First-principles data

| crystal | theory | remark | result |
|---|---|---|---|
| Ir grown pseudomorphically on the clean TiC(100) surface | RPBE | the same calculation in r2SCAN+rVV10 missed its lab check on wetting | ΔE per atom for adding monolayer 1 from unstrained bulk metal (< 0 for wetting) 0.81 eV; differential formation energy per atom of monolayer 2 (reference: unstrained bulk metal) 0.25 eV; differential formation energy per atom of monolayer 3 (reference: unstrained bulk metal) 0.43 eV; energy per unit area to cover the bare substrate with one monolayer taken from the bulk metal 1.40 J m⁻²; −E_ads per atom for the first monolayer, relative to free atoms (positive = bound) 5.71 eV |
| pseudomorphic Pd on TiN(111) with a full monolayer of O on the next N sites | r²SCAN+rVV10 | this method missed its lab check on wetting; this method wrongly makes the bulk metal magnetic; an idealized termination | ΔE per atom for adding monolayer 1 from unstrained bulk metal (< 0 for wetting) 1.46 eV; differential formation energy per atom of monolayer 2 (reference: unstrained bulk metal) 0.05 eV; differential formation energy per atom of monolayer 3 (reference: unstrained bulk metal) 0.05 eV; energy per unit area to cover the bare substrate with one monolayer taken from the bulk metal 3.03 J m⁻² |